First-principles data

LDA gives Ga6AsP3N2 (space group P1) a Ga₃P₂N–Ga₃As₂N mixing energy (Cmc21 endmembers as reference) of 2.522 meV/atom.